DFT results

1. Cu diffusion along the coincidence interface of Rh(111) with Si-terminated 3C-SiC(111), 4:3 lattice match, 30° rotation, strains of 0.7% and 0.7% in SiC: r2SCAN (remark: this method missed its lab check; an idealized interface; may depend on the cell's width) energy of interstitial or interstitialcy Cu above the most favourable Cu configuration there 3.38 eV